Simulation summary

Formula & Symmetry & System & Theory & Remark & Result \\
\hline
monoclinic Al7ScN8 & Cm, no. 8 & Al-site Cd, atomically ordered alloy, substitution at the 2a Wyckoff site, 4 neighbouring N atoms, average site–N distance 1.91 Å & DD-RSH-CAM & this charge state isn't settled & r_min(Cd–N), charge state q = +1 2.15 angstrom; off-centre displacement of the Cd atom at charge +1 0.16 angstrom \\
monoclinic Al7BN8 & Cm, no. 8 & Al-site Cd, atomically ordered alloy, substitution at the 4b Wyckoff site, 4 neighbouring N atoms, average site–N distance 1.90 Å & r²SCAN & this charge state isn't settled & r_min(Cd–N), charge state q = +3 2.04 angstrom; off-centre displacement of the Cd atom at charge +3 0.32 angstrom; r_min(Cd–N), charge state q = +2 2.06 angstrom; off-centre displacement of the Cd atom at charge +2 0.40 angstrom; r_min(Cd–N), charge state q = 0 2.15 angstrom; off-centre displacement of the Cd atom at charge 0 0.08 angstrom \\